## hydroxylated wurtzite ZnO(0001), with 5.6 bridging OH per nm², surface Zn atom (bonded to 3 O, and to O of the adsorbate; 1.3 Å below the adsorbate-free surface's top heavy atom; one of 2 alike) beside the adsorbed product of the step OH* + H2O2 → OOH* + H2O, coverage 0.92 per nm²
r2SCAN+rVV10 results
remark: the slab has an unscreened polarization field; the product may have lower forms
shortest bond length Zn-O: 1.96 Å
longest bond length Zn-O: 1.97 Å
bond length Zn-O (to the adsorbate): 2.05 Å